{"compound": "HfZr3Mo2N6", "space_group": "P-3m1", "method": "PET-MAD-S 1.6 (machine-learned potential)", "lowest ω_opt(Γ) (< 0 if imaginary) [1/cm]": 72.50}
{"compound": "rhombohedral Hg₅S₃Se₂", "space_group": "R3m", "method": "MACE-MPA-0 (machine-learned potential)", "lowest ω_opt(Γ) (< 0 if imaginary) [1/cm]": 16.47}